Calculated properties

Calculations on rutile RuO2 (100) with DFT (r2SCAN) yield a work function of 5.94 eV. As measured, RuO2 (P42/mnm) has a work function of 4.9 eV.

With DFT (r2SCAN), we obtain for Heusler Rh2MnSi (211) a work function of 4.23 eV.